DFT results

## tetragonal ordered Ge0.5Si0.5O2 in No. 109, +3% biaxial strain in the (001) plane, other dimensions held
r²SCAN0 results
theoretical band gap: 5.89 eV

## orthorhombic ordered CdS0.75Se0.25 in No. 26
DFT-HSE06 results
crystal density: 4.916 g/cm³
average nearest-neighbor distance: 2.563 Å
lattice constant a: 8.437 Å
b: 7.300 Å
lattice parameter c: 6.854 Å

## cubic Ag4TeO4S in No. 198, at 10 GPa
HLE16 results
theoretical Eg (direct): 2.029 eV

## tetragonal CrAu2 in No. 139, +1.2% uniaxial strain along [001]
r²SCAN+rVV10 results
electronic DOS in a window of about ±0.4 eV centered on the Fermi energy: 0.504 states/eV per atom
max. atomic spin moment ms: 3.768 μB
orbital magnetic moment of the most magnetic element: -0.040 μB
energy difference ΔE with respect to the unstrained lattice: 1.062 meV atom⁻¹
σ_uniaxial (tensile > 0): 1.719 GPa

## Ru3Rh2Co2 in R-3m
BEEF-vdW results
remark: doubtful: it includes the strain energy of another functional's geometry
E_f: 0.15 eV/atom

## monoclinic V2MoTe6 in No. 12
HSE06+D3(BJ) results
volume: 22.6 Å³/atom

## ordered GeSe0.5Te0.5, two-dimensional crystal, +3% uniaxial strain along a shortest lattice vector, other dimensions held
DFT-PBEsol results
energy difference ΔE with respect to the unstrained lattice: 5.906 meV atom⁻¹
uniaxial stress (tension positive): 1.495 N/m

## Cs2ZnSi in Cmcm
BEEF-vdW results
volume: 40.5 Å³/atom